Calculated properties

| compound | symmetry | system | theory | result |
|---|---|---|---|---|
| cubic ordered Mg0.75Cd0.25Te | No. 215 | iron dopant on a cadmium site (FeCd), alloy with an ordered atomic arrangement | r2SCAN+rVV10 | Bader charge of the Fe atom in charge state +1 0.90 e; Bader charge of the Fe atom in charge state 0 0.81 e; Bader charge of the Fe atom in charge state -1 0.48 e |
| Al5Y3O12 garnet | - | iron at an interstitial site (Fe_i) | r²SCAN | Bader charge of the Fe atom in charge state +3 1.71 e; Bader charge of the Fe atom in charge state +2 1.27 e; Bader charge of the Fe atom in charge state +1 0.74 e; Bader charge of the Fe atom in charge state 0 0.52 e; Bader charge of the Fe atom in charge state -1 -0.22 e |